[r2SCAN molecular dynamics] bare hexagonal La2O3(0001), recoil ejection of O from the surface, outermost O atom with 3 O-La bonds to the surface, 10.56 eV recoil along the outward surface normal, 1.20 nm² cell, 0 K, single trajectory: E⊥(O) at t = 4.83 fs = 9.86 eV, E⊥(O) at t = 9.97 fs = 7.97 eV, E⊥(O) at t = 14.81 fs = 6.04 eV, E⊥(O) at t = 21.71 fs = 4.03 eV, E⊥(O) at t = 30.02 fs = 3.00 eV, E⊥(O) at t = 37.79 fs = 2.49 eV